[PBE] trigonal ordered In0.5Al0.5As0.5Sb0.5 [P3m1, #156] (remark: doubtful: the gap is so narrow that the bands may be crossed or inverted): calculated direct band gap = 0.033 eV